the LiAuGe$_{2}$Cl$_{6}$ (1$\bar{3}$2) surface in P1 was studied in r²SCAN, where its surface energy equals 0.05 J/m2.
Within r2SCAN+rVV10, the CsNdCuTe$_{3}$ (010) surface in P2$_{1}$/m (remark: perhaps lowered by a distortion) is found to have a surface energy of 0.40 J/m2.
the Cs$_{2}$Au$_{3}$Br (11$\bar{2}$0) surface in P$\bar{3}$m1 was studied in r2SCAN+rVV10, where its surface energy equals 0.49 J/m2.
Within r²SCAN, the (101) surface of Li2Zr3Pt2AuIn3 in I-4m2 (remark: may be polar) is found to have a surface energy of 1.63 J/m2.
Within r2SCAN+rVV10, the Mo$_{2}$Tc (112) surface in I4/mmm is found to have a surface energy of 3.38 J/m2.
Within r2SCAN+rVV10, the Au$_{2}$SbAsTe$_{2}$ (010) surface in P2$_{1}$/c is found to have a surface energy of 0.41 J/m2.
Within r²SCAN, the Zn$_{3}$Te$_{2}$S (110) surface in Cmc2$_{1}$ is found to have a surface energy of 0.33 J/m2.
the CaScTaNbO$_{3}$N$_{3}$ (01$\bar{1}$5) surface in R3 was studied in r²SCAN (remark: may be polar), where its surface energy equals 1.62 J/m2.
Within r²SCAN, the W$_{3}$Ge (221) surface in Pm$\bar{3}$n is found to have a surface energy of 2.64 J/m2.
the NaMgBrCl$_{2}$ (010) surface in Pnma was studied in r²SCAN, where its surface energy equals 0.25 J/m2.
the TaAu$_{2}$ (0001) surface in P6/mmm was studied in r2SCAN+rVV10, where its surface energy equals 1.99 J/m2.
the manganese(II) titanate-II (10$\bar{1}$4) surface was studied in r2SCAN+U (remark: may be polar), where its surface energy equals 1.73 J/m2.
The (3-1-21) surface of MgZnSiO4 in R3 was studied in r²SCAN, where its surface energy equals 1.39 J/m2.
The (101) facet of sodium iodate (NaIO$_{3}$) in Pnma was studied in r²SCAN, where its surface energy equals 0.38 J/m2.
the Y$_{4}$AlS$_{3}$ (100) surface in Pm$\bar{3}$m was studied in r²SCAN, where its surface energy equals 0.74 J/m2.
The (210) facet of zinc germanium arsenide (ZnGeAs$_{2}$) in P$\bar{4}$m2 was studied in r2SCAN+rVV10, where its surface energy equals 0.84 J/m2.
The (11-22) surface of C40 NbSi2 in P6222 was studied in r²SCAN, where its surface energy equals 2.22 J/m2.
The (103) surface of Cs2Au3 in Immm was studied in r2SCAN+rVV10 (remark: perhaps lowered by a distortion), where its surface energy equals 0.40 J/m2.
Within r²SCAN, the (120) surface of AgO in P42/m is found to have a surface energy of 0.71 J/m2.
The (0001) surface of TiC8 in P6/mmm was studied in r²SCAN, where its surface energy equals 0.74 J/m2.
the Ag$_{5}$Br$_{2}$Cl$_{4}$ (01$\bar{1}$5) surface in R$\bar{3}$m was studied in r2SCAN+rVV10 (remark: perhaps lowered by a distortion), where its surface energy equals 0.28 J/m2.
The (101) facet of lithia (Li$_{2}$O) in P4$_{2}$/mnm was studied in r²SCAN, where its surface energy equals 0.92 J/m2.
the stannite-type silver zinc tin sulfide (001) surface was studied in r²SCAN (remark: may be polar), where its surface energy equals 1.14 J/m2.
Within r²SCAN, the (11-21) surface of TiRuGe in P-62m is found to have a surface energy of 1.61 J/m2.